Computed values

bare Mo(110), surface Mo atom (bonded to H and 10 Mo; level with the adsorbate-free surface's top heavy atom; one of 4 alike) beside reacted SiH3(NEt2) (split into C4H11NSi (on Mo) and 2 × H (on Mo)), coverage 0.89 per nm² by RPBE ΔSCF on r2SCAN+rVV10 geometries (remark: its lab check passed, but had no case like this; other products may be lower) => Mo 3d5/2 binding energy (referenced to the Fermi level, calibrated to one measured line) 227.69 eV, Mo 3d5/2 CLS relative to the substrate component -0.21 eV